OFR2 run on RuPt₃ (Pm3̄m) finished: E_f = 0.07 eV atom⁻¹
DFT (PBEsol) run on BaCdZn₂ (R3m) finished: E_f = -0.17 eV atom⁻¹
BEEF-vdW run on TaV₂C₂ (R3̄m) (remark: doubtful: it includes the strain energy of another functional's geometry) finished: E_f = -0.53 eV atom⁻¹
RPA@r²SCAN run on TaAl₂ (Fddd) finished: E_f = -0.11 eV atom⁻¹
BEEF-vdW run on NbTaCu₂Al₄ (C2) finished: E_f = -0.13 eV atom⁻¹
hybrid DFT (HSE06) run on Nb₂Pd₂GeSi (Pmc2₁) finished: E_f = -0.73 eV atom⁻¹
DFT (PBEsol) run on BaCo₂Si (P6₃/mmc) finished: E_f = -0.25 eV atom⁻¹
DFT (PBEsol) run on AgMnBi (P4/nmm) finished: E_f = 0.45 eV atom⁻¹